First-principles data

Ba2SrTlO in P4/mmm was studied in r²SCAN, where its cell volume per atom equals 31.5 Å^3/atom.